DFT results

With LDA, we obtain for Sc₂Ge₂Te₅ (#156) (ordered P3m1 structure with 36% unlike-atom pairs) (remark: doubtful: it includes the strain energy of another functional's geometry) a relative energy E_rel (reference: P3̄m1 ordering) of 4.982 meV per atom. Calculations on Sn₃GeSe₈ (#12) with PET-MAD-S 1.6+D3(BJ) (machine-learned potential) yield a relative energy E_rel (reference: P3̄m1 ordering) of 0.048 meV per atom. Calculations on MgZnO2 (R-3m) with r2SCAN+D4 yield a relative energy E_rel (reference: P3̄m1 ordering) of -1.035 meV per atom. With vdW-DF-C09, we obtain for GaAlCu₂O₄ (#149) (remark: doubtful: it includes the strain energy of another functional's geometry) a relative energy E_rel (reference: P3̄m1 ordering) of -3.118 meV per atom.